DFT results

| Crystal | Symmetry | Case | Theory | Result |
|---|---|---|---|---|
| ZnZr₃O | No. 63 | - | r2SCAN | Tc with μ* = 0.10 2.3 K; Tc with μ* = 0.16 0.69 K |
| ordered ZnSe₀.₈S₀.₂ | No. 160 | n-type conduction | r2SCAN + SOC | peak relaxation-time-normalized power factor at 300 K 1.5 ×10¹⁰ W/(m K² s); peak relaxation-time-normalized power factor at 600 K 4.1 ×10¹⁰ W/(m K² s); peak relaxation-time-normalized power factor at 900 K 7.2 ×10¹⁰ W/(m K² s) |